Computed values

Compound	Space group	Theory	net magnetic moment μ [μB per atom]
Cs2Ni3PdF12	R-3m	r2SCAN+U	0.11
Mn5 Si1	P4/mmm, No. 123	r²SCAN	0.00
C8H18N2NiO6	P2_1, No. 4	r2SCAN+rVV10	0.06
Ce2PdIn8	P4/mmm	r²SCAN	0.00
Cr1 Cs2 I6 Sr1	C2/m, No. 12	r2SCAN+U+rVV10	0.40
Ba3 Mg1 O9 Ru2	P-3m1, No. 164	r²SCAN	0.00
Ni2MnV3(PO4)6	P1	r2SCAN+U	0.33
Ag6 F12 Pu1	R-3, No. 148	r²SCAN	0.11
Mg1 O25 Ti14	C2/c, No. 15	r2SCAN+U	0.00
Al1 Co2 Ni1	I-4m2, No. 119	r²SCAN	0.97
C1 Cr2 Hf1 P1	Cmcm, No. 63	r²SCAN	0.14
S4 Ta1 V1	P2/m, No. 10	r2SCAN+rVV10	0.00